optB88-vdW run on BiSb3Se2Te4 (Cm), neutral Te vacancy (site 3 of 4), 30-atom cell, from the pure elements (remark: doubtful: it includes the strain energy of another functional's geometry) finished: formation energy = 1.38 eV